Within LDA, rock-salt CaS (pressurized to 1 GPa) is found to have a static relative permittivity of 11.2. Experimentally, CaS (Fm-3m) at ambient pressure has a static permittivity of 9.3. Al4P3As in R3m was studied in PBEsol, where its static relative permittivity equals 10.8. WMoBa2O8 in I-4, No. 82 was studied in PBEsol, where its static relative permittivity equals 9.7. Mg2KRbF6 in Fm-3m, No. 225 was studied in PBEsol, where its static relative permittivity equals 6.6. Within PBEsol, Zn4Te3Se in P-43m, No. 215 (remark: doubtful) is found to have a static relative permittivity of 11.5. Within PBEsol, AgScS2 in P3m1, No. 156 is found to have a static relative permittivity of 18.3. Within PBEsol, HfSiC2 in P3m1, No. 156 is found to have a static relative permittivity of 17.9. Zn2SSe in P-4m2, No. 115 was studied in PBEsol, where its static relative permittivity equals 9.7.